First-principles data

- gaseous NH2I, name: iodoamine: binary-encounter-Bethe (BEB) theory on Hartree-Fock orbitals with an ωB97M-V threshold (remark: not checked against measurements) total electron ionization cross section at 10 eV 0.138 Å², total electron ionization cross section at 12 eV 0.887 Å², total electron ionization cross section at 15 eV 2.09 Å², total electron ionization cross section at 20 eV 3.90 Å², total electron ionization cross section at 30 eV 6.12 Å², total electron ionization cross section at 50 eV 7.62 Å²
- gaseous Rh(CO)3(NO), name: tricarbonyl(nitrosyl)rhodium: binary-encounter-Bethe (BEB) theory on Hartree-Fock orbitals with an ωB97M-V threshold (remark: not checked against measurements; its ionization threshold is unsure; Hartree-Fock's electronic state may differ from DFT's) total electron ionization cross section at 10 eV 0.319 Å², total electron ionization cross section at 12 eV 0.911 Å², total electron ionization cross section at 15 eV 2.00 Å², total electron ionization cross section at 20 eV 3.97 Å², total electron ionization cross section at 30 eV 8.54 Å², total electron ionization cross section at 50 eV 13.1 Å²
- gaseous SbH2(NH2), name: amidodihydridoantimony: binary-encounter-Bethe (BEB) theory on Hartree-Fock orbitals with an ωB97M-V threshold (remark: not checked against measurements) total electron ionization cross section at 10 eV 0.0983 Å², total electron ionization cross section at 12 eV 0.688 Å², total electron ionization cross section at 15 eV 1.85 Å², total electron ionization cross section at 20 eV 3.71 Å², total electron ionization cross section at 30 eV 6.15 Å², total electron ionization cross section at 50 eV 7.75 Å²
- gaseous ZnMe2, name: dimethylzinc: binary-encounter-Bethe (BEB) theory on Hartree-Fock orbitals with an ωB97M-V threshold (remark: not checked against measurements) total electron ionization cross section at 10 eV 0.0751 Å², total electron ionization cross section at 12 eV 0.417 Å², total electron ionization cross section at 15 eV 1.30 Å², total electron ionization cross section at 20 eV 3.35 Å², total electron ionization cross section at 30 eV 6.19 Å², total electron ionization cross section at 50 eV 8.53 Å²
- gaseous WHF2, name: difluorohydridotungsten: binary-encounter-Bethe (BEB) theory on Hartree-Fock orbitals with an ωB97M-V threshold (remark: not checked against measurements; Hartree-Fock's electronic state may differ from DFT's; a ground state's spin is unsure) total electron ionization cross section at 10 eV 0.0760 Å², total electron ionization cross section at 12 eV 0.284 Å², total electron ionization cross section at 15 eV 0.848 Å², total electron ionization cross section at 20 eV 2.02 Å², total electron ionization cross section at 30 eV 4.14 Å², total electron ionization cross section at 50 eV 5.99 Å²
- gaseous SiOBr, name: bromooxosilicon: binary-encounter-Bethe (BEB) theory on Hartree-Fock orbitals with an ωB97M-V threshold (remark: not checked against measurements) total electron ionization cross section at 10 eV 0.00381 Å², total electron ionization cross section at 12 eV 0.158 Å², total electron ionization cross section at 15 eV 1.01 Å², total electron ionization cross section at 20 eV 2.87 Å², total electron ionization cross section at 30 eV 5.34 Å², total electron ionization cross section at 50 eV 7.32 Å²
- gaseous Hf(NHMe)4, name: tetrakis(methylamido)hafnium: binary-encounter-Bethe (BEB) theory on Hartree-Fock orbitals with an ωB97M-V threshold (remark: not checked against measurements; Hartree-Fock's electronic state may differ from DFT's) total electron ionization cross section at 10 eV 0.779 Å², total electron ionization cross section at 12 eV 2.02 Å², total electron ionization cross section at 15 eV 4.31 Å², total electron ionization cross section at 20 eV 9.71 Å², total electron ionization cross section at 30 eV 17.5 Å², total electron ionization cross section at 50 eV 24.1 Å²
- gaseous ZnH(OSiMe3), name: hydrido(trimethylsiloxo)zinc: binary-encounter-Bethe (BEB) theory on Hartree-Fock orbitals with an ωB97M-V threshold (remark: not checked against measurements) total electron ionization cross section at 10 eV 0.0671 Å², total electron ionization cross section at 12 eV 0.596 Å², total electron ionization cross section at 15 eV 1.96 Å², total electron ionization cross section at 20 eV 5.73 Å², total electron ionization cross section at 30 eV 11.0 Å², total electron ionization cross section at 50 eV 15.4 Å²
- gaseous InCl2(NiPr2), name: dichloro(diisopropylamido)indium: binary-encounter-Bethe (BEB) theory on Hartree-Fock orbitals with an ωB97M-V threshold (remark: not checked against measurements) total electron ionization cross section at 10 eV 0.306 Å², total electron ionization cross section at 12 eV 0.672 Å², total electron ionization cross section at 15 eV 2.90 Å², total electron ionization cross section at 20 eV 8.85 Å², total electron ionization cross section at 30 eV 17.5 Å², total electron ionization cross section at 50 eV 25.1 Å²
- gaseous AsMe2Ph, name: dimethyl(phenyl)arsine: binary-encounter-Bethe (BEB) theory on Hartree-Fock orbitals with an ωB97M-V threshold (remark: not checked against measurements) total electron ionization cross section at 10 eV 0.974 Å², total electron ionization cross section at 12 eV 2.32 Å², total electron ionization cross section at 15 eV 4.69 Å², total electron ionization cross section at 20 eV 9.52 Å², total electron ionization cross section at 30 eV 16.5 Å², total electron ionization cross section at 50 eV 22.0 Å²
- gaseous EtSH, name: ethanethiol: binary-encounter-Bethe (BEB) theory on Hartree-Fock orbitals with an ωB97M-V threshold (remark: not checked against measurements) total electron ionization cross section at 10 eV 0.148 Å², total electron ionization cross section at 12 eV 0.562 Å², total electron ionization cross section at 15 eV 1.51 Å², total electron ionization cross section at 20 eV 3.68 Å², total electron ionization cross section at 30 eV 6.73 Å², total electron ionization cross section at 50 eV 9.15 Å²
- gaseous SeBr2, name: selenium dibromide: binary-encounter-Bethe (BEB) theory on Hartree-Fock orbitals with an ωB97M-V threshold (remark: not checked against measurements) total electron ionization cross section at 10 eV 0.215 Å², total electron ionization cross section at 12 eV 0.756 Å², total electron ionization cross section at 15 eV 2.60 Å², total electron ionization cross section at 20 eV 5.75 Å², total electron ionization cross section at 30 eV 9.31 Å², total electron ionization cross section at 50 eV 11.7 Å²
- gaseous ReO(NH2), name: amidooxorhenium: binary-encounter-Bethe (BEB) theory on Hartree-Fock orbitals with an ωB97M-V threshold (remark: not checked against measurements; Hartree-Fock's electronic state may differ from DFT's) total electron ionization cross section at 10 eV 0.244 Å², total electron ionization cross section at 12 eV 0.732 Å², total electron ionization cross section at 15 eV 1.69 Å², total electron ionization cross section at 20 eV 3.55 Å², total electron ionization cross section at 30 eV 6.18 Å², total electron ionization cross section at 50 eV 8.34 Å²
- gaseous PtMe, name: methylplatinum: binary-encounter-Bethe (BEB) theory on Hartree-Fock orbitals with an ωB97M-V threshold (remark: not checked against measurements; its ionization threshold is unsure; Hartree-Fock's electronic state may differ from DFT's) total electron ionization cross section at 10 eV 0.134 Å², total electron ionization cross section at 12 eV 0.814 Å², total electron ionization cross section at 15 eV 2.20 Å², total electron ionization cross section at 20 eV 4.57 Å², total electron ionization cross section at 30 eV 7.48 Å², total electron ionization cross section at 50 eV 9.66 Å²
- gaseous WFCl3, name: trichlorofluorotungsten: binary-encounter-Bethe (BEB) theory on Hartree-Fock orbitals with an ωB97M-V threshold (remark: not checked against measurements; Hartree-Fock's electronic state may differ from DFT's) total electron ionization cross section at 10 eV 0.207 Å², total electron ionization cross section at 12 eV 0.509 Å², total electron ionization cross section at 15 eV 1.42 Å², total electron ionization cross section at 20 eV 4.55 Å², total electron ionization cross section at 30 eV 9.05 Å², total electron ionization cross section at 50 eV 12.9 Å²
- gaseous Rh(OAc)2, name: bis(acetato)rhodium: binary-encounter-Bethe (BEB) theory on Hartree-Fock orbitals with an ωB97M-V threshold (remark: not checked against measurements; Hartree-Fock's electronic state may differ from DFT's) total electron ionization cross section at 10 eV 0.0470 Å², total electron ionization cross section at 12 eV 0.151 Å², total electron ionization cross section at 15 eV 1.06 Å², total electron ionization cross section at 20 eV 4.21 Å², total electron ionization cross section at 30 eV 9.97 Å², total electron ionization cross section at 50 eV 15.6 Å²